Crystal; Symmetry; System; Functional; Remark; Result; measured
Rb2AuCuTe2; C2/m; -; PET-OMat-S+D3(BJ) (machine-learned potential); without LO-TO splitting; top optical phonon 261 cm-1; -
wurtzite MgSe; P63mc; -2.25% uniaxial strain along [1-100], other dimensions held; PBEsol; -; "lowest optical phonon at the zone centre (negative if imaginary) 50.01 cm⁻¹; mean electronic relative permittivity 4.728; long-wavelength refractive index (mean over directions) 2.174"; unstrained MgSe (rock salt, Fm-3m): electronic permittivity 5.9, refractive index 2.44 (at 589 nm)